crystal & symmetry & system & experimental value & method & result \\
\hline
Y2O2Te & I4/mmm & +1% biaxial strain in the (110) plane & - & DFT-HSE06 & calculated direct band gap 2.975 eV; harmonic mean of the directional hole effective masses 0.415 m₀ \\
Rb2LiAlH6 & Fm-3m & - & - & DSH & calculated direct band gap 4.920 eV; median optical transition energy E_med 9.005 eV \\
brookite O2Ti & Pbca, no. 61 & under +5.4% shear between [001] and [100] & unstrained O2Ti (brookite, Pbca): band gap 3.0 eV & mBJ & calculated direct band gap 3.258 eV \\
LaHO2 & P21/m & on the lattice of TbHO2 & - & DFT-HSE06 & calculated direct band gap 5.818 eV \\
C20H28Br2O4 & P2_1/c, no. 14 & external pressure of 2 GPa & - & HSEsol & calculated direct band gap 4.832 eV \\
In3Ga5Se5S3 & P3m1 & +1.5% biaxial strain in the (0001) plane & - & PBEsol+D3(BJ) & calculated direct band gap 0.469 eV \\
ordered MgSiSb0.5P0.5As & C2, no. 5 & keeping the Cd2Si2SbPAs2 lattice & - & DFT-HSE06 & calculated direct band gap 1.678 eV \\
O2Sr & Pnma, no. 62 & - & - & HLE17 & calculated direct band gap 4.151 eV \\
Bi2O9Si3 & P6_3/m, no. 176 & external pressure of 4 GPa & - & GW (G0W0 from HSE06) & calculated direct band gap 5.965 eV \\
AuBiTe & C2/c & on the lattice of AuSbTe & - & HISS & calculated direct band gap 0.974 eV \\
Bi2Ge2Te5 & - & atomically thin sheet & - & TASK & calculated direct band gap 1.145 eV \\
cubic AgO3Ta & - & keeping the KTaO3 lattice & - & DFT-r2SCAN & calculated direct band gap 2.575 eV \\
CuAu-I ordered In0.5Ga0.5As & P-4m2, no. 115 & - & In0.5Ga0.5As (alloy, F-43m): band gap 0.81 eV & DFT-HSE06 & calculated direct band gap 0.673 eV; median optical transition energy E_med 4.339 eV \\
CdZrSi2O7 & C2 & -4.5% uniaxial strain along [100] & - & DFT-HSE06 & calculated direct band gap 5.667 eV; harmonic mean of the directional hole effective masses 2.041 m₀; energy relative to the unstrained structure 15.71 meV atom⁻¹; uniaxial stress (+ tensile, − compressive) -8.823 GPa \\
S10SnTi4 & C2/m, no. 12 & - & - & B3LYP & calculated direct band gap 1.399 eV \\
C7H8O2Te & P-1 & at 4 GPa & - & HSE06+D3(BJ) & calculated direct band gap 2.337 eV; harmonic mean of the directional hole effective masses 1.315 m₀ \\